{"compound": "Na₂RuO₄", "space_group": "P2₁/c", "method": "DFT (r2SCAN)", "shortest Ru–O bond length [Å]": 1.76, "shortest Na–O bond length [Å]": 2.32}
{"compound": "K₂PtO₂", "space_group": "Immm", "method": "DFT (r2SCAN)", "shortest Pt–O bond length [Å]": 2.06, "shortest K–O bond length [Å]": 2.77}
{"compound": "Sr₂Ca₃As₃", "space_group": "P6₃/mcm", "method": "r²SCAN+rVV10", "shortest Ca–As bond length [Å]": 2.93, "shortest Sr–As bond length [Å]": 3.21}
{"compound": "La₇Ir₅", "space_group": "C2/m", "method": "DFT (r2SCAN)", "shortest La–Ir bond length [Å]": 2.88}
{"compound": "Sr3Au3Zn8", "space_group": "C2/m", "method": "DFT (r2SCAN)", "shortest Zn–Zn bond length [Å]": 2.61, "shortest Au–Zn bond length [Å]": 2.65, "shortest Sr–Zn bond length [Å]": 3.14}
{"compound": "C₁₆H₁₆O₂", "space_group": "P2₁/c", "method": "r²SCAN+rVV10", "shortest C–H bond length [Å]": 1.08, "shortest C–O bond length [Å]": 1.24, "shortest C–C bond length [Å]": 1.36}
{"compound": "Na₆CrP₄", "space_group": "P6₃mc", "method": "DFT (r2SCAN)", "shortest Cr–P bond length [Å]": 2.19, "shortest Na–P bond length [Å]": 2.87}
{"compound": "Mg₄RhZn₃", "space_group": "P4/mmm", "method": "DFT (r2SCAN)", "shortest Mg–Rh bond length [Å]": 2.73, "shortest Mg–Zn bond length [Å]": 2.73}
{"compound": "GeH₃SCl₃", "space_group": "Cm", "method": "r²SCAN+rVV10", "shortest H–S bond length [Å]": 1.36, "shortest H–Cl bond length [Å]": 2.13, "shortest Ge–Cl bond length [Å]": 2.34}
{"compound": "Na₂BiInBr₆", "space_group": "R3", "method": "r²SCAN+rVV10", "shortest Bi–Br bond length [Å]": 2.86, "shortest Na–Br bond length [Å]": 2.90, "shortest In–Br bond length [Å]": 3.18}
{"compound": "Y4RhPd2", "space_group": "R-3m", "method": "DFT (r2SCAN)", "shortest Y–Pd bond length [Å]": 2.97, "shortest Y–Rh bond length [Å]": 2.98}
{"compound": "Sr₂EuCu₂NbO₈", "space_group": "I4/mcm", "method": "DFT (r2SCAN)", "shortest Cu–O bond length [Å]": 1.94, "shortest Nb–O bond length [Å]": 1.95, "shortest Eu–O bond length [Å]": 2.44, "shortest Sr–O bond length [Å]": 2.72}
{"compound": "Ag₈GeTe₆", "space_group": "Pmn2₁", "method": "r²SCAN+rVV10", "shortest Ge–Te bond length [Å]": 2.55, "shortest Ag–Te bond length [Å]": 2.72}
{"compound": "NpHBr₅", "space_group": "C2/c", "method": "r²SCAN+rVV10", "shortest H–Br bond length [Å]": 1.70, "shortest Np–Br bond length [Å]": 2.65}
{"compound": "Tl₂PdF₅", "space_group": "P4/mmm", "method": "DFT (r2SCAN)", "shortest Pd–F bond length [Å]": 1.96, "shortest Tl–F bond length [Å]": 3.00}
{"compound": "CaSn(H₂PO₂)₆", "space_group": "R3̄", "method": "r²SCAN+rVV10", "shortest H–P bond length [Å]": 1.40, "shortest P–O bond length [Å]": 1.49, "shortest Sn–O bond length [Å]": 2.05, "shortest Ca–O bond length [Å]": 2.33}
{"compound": "ZrRuGa2", "space_group": "P21/m", "method": "DFT (r2SCAN)", "shortest Ga–Ga bond length [Å]": 2.50, "shortest Ru–Ga bond length [Å]": 2.55, "shortest Zr–Ru bond length [Å]": 2.73}
{"compound": "PbHgBr₄", "space_group": "C2/m", "method": "r²SCAN+rVV10", "shortest Hg–Br bond length [Å]": 2.79, "shortest Pb–Br bond length [Å]": 3.02}
{"compound": "Am₄Zr₃O₁₂", "space_group": "P1̄", "method": "DFT (r2SCAN)", "shortest Zr–O bond length [Å]": 2.07, "shortest Am–O bond length [Å]": 2.28}
{"compound": "Sc₈PtAg₂", "space_group": "C2/m", "method": "DFT (r2SCAN)", "shortest Sc–Ag bond length [Å]": 2.70, "shortest Sc–Pt bond length [Å]": 2.72}
{"compound": "In₃Ga₄Sn₂", "space_group": "P1̄", "method": "DFT (r2SCAN)", "shortest Ga–Ga bond length [Å]": 2.55, "shortest In–Ga bond length [Å]": 2.83, "shortest Ga–Sn bond length [Å]": 2.85}
{"compound": "Ti₂V₂Mo₅", "space_group": "P1", "method": "DFT (r2SCAN)", "shortest Mo–Mo bond length [Å]": 2.59, "shortest V–Mo bond length [Å]": 2.60, "shortest Ti–Mo bond length [Å]": 2.62}
{"compound": "C₆H₁₄N₂O₂Si", "space_group": "P1̄", "method": "r²SCAN+rVV10", "shortest H–C bond length [Å]": 1.09, "shortest N–C bond length [Å]": 1.28, "shortest N–O bond length [Å]": 1.44, "shortest H–Si bond length [Å]": 1.47}
{"compound": "C16H11NO2", "space_group": "P-1", "method": "r²SCAN+rVV10", "shortest H–O bond length [Å]": 1.03, "shortest C–H bond length [Å]": 1.08, "shortest C–O bond length [Å]": 1.22, "shortest C–N bond length [Å]": 1.34, "shortest C–C bond length [Å]": 1.37}